Computed values

SrRh2 in P63/mmc, (10-10) surface, 14.0 Å film; DFT-PBEsol; work function 2.64 eV
La3PSe2 in C2/m, (010) surface, 19.1 Å film; hybrid DFT (HSE06); work function 2.44 eV
Sc3Pd2Al3Si(10-10) surface in P-62m, hexagonal, film thickness 18.4 Å; DFT (r2SCAN); work function 3.51 eV
Ta2Nb, (10-10) slab, approximately 12 Å thick, {211} in cubic notation, with chromium replacing the outermost tantalum; DFT-PBEsol; work function 4.09 eV
VWTaC3(11-20) surface in P3m1, trigonal, film thickness 6.1 Å; SG4; work function 4.28 eV
arsenopyrite-type FeAsSe(010) surface, film thickness 14.5 Å; DFT (r2SCAN); work function 4.68 eV
VNi(001) surface in P4/nmm, tetragonal, film thickness 10.8 Å; DFT-PBEsol; work function 3.86 eV
Sc3RuAg2, (110) slab, ~9 Å thick, indexed on the ordered crystal's axes, outermost Ag replaced by Mg; HSE12; work function 4.17 eV
Ca3PdCu(010) surface in P21/m, monoclinic, film thickness 6.3 Å; hybrid DFT (HSE06); work function 2.71 eV
W2Fe3Si(10-10) surface in P63/mmc, hexagonal, film thickness 4.1 Å; DFT-PBEsol; work function 4.69 eV
YbZnSn in P63mc, (10-10) surface, 11.9 Å film; DFT-PBEsol; work function 4.50 eV
Fe2PdNi6, (001) slab, ~7 Å thick, indexed on the ordered crystal's axes, outermost Ni replaced by Pt; DFT (r2SCAN); work function 4.78 eV
NbNi3(0001) surface in R-3m, rhombohedral, film thickness 6.4 Å; hybrid DFT (HSE06); work function 4.88 eV
RhPt2Cu8(001) surface in C2/m, monoclinic, film thickness 11.1 Å; DFT-PBEsol; work function 4.75 eV
IrRhZnSn, (110) film, about 9 Å thick, with Pt for the outermost Ir; hybrid DFT (HSE06); work function 4.88 eV
W4MoSi10(001) surface in C2/m, monoclinic, film thickness 14.8 Å; SCAN+rVV10; work function 5.17 eV
Hf2Au3 in P4/nmm, (100) surface, 5.3 Å film; DFT-PBEsol; work function 4.16 eV
Pt2Ni(001) surface in I41/amd, tetragonal, film thickness 5.7 Å; DFT (r2SCAN); work function 5.33 eV
RuCuO4, (010) slab, ~9 Å slab cut parallel to {100} of the tetragonal parent structure, with S occupying the outermost O sites; DFT (LDA); work function 6.11 eV
Zr6VGa2(10-10) surface in P-62m, hexagonal, film thickness 6.5 Å; hybrid DFT (HSE06); work function 3.56 eV
YPt4Ge, (001) film, about 14 Å thick (on the ordered crystal's own axes), with Sc for the outermost Y; DFT (r2SCAN); work function 4.29 eV
MgAgCu2(100) surface in I-4m2, tetragonal, film thickness 9.6 Å; r2SCAN+D4; work function 3.97 eV
PdNiF2 in R-3m, (11-20) surface, 5.7 Å film; BLYP; work function 3.87 eV
PdAu2Al6(001) surface in Immm, orthorhombic, film thickness 19.0 Å; MS0; work function 4.65 eV